DFT results

## Ba₃Al₂GeSi (space group C2/m, no. 12)
PBEsol results
N(E) within ~0.4 eV of EF: 0.526 states/eV per atom
relative energy vs. Imm2 ordering: -0.269 meV/atom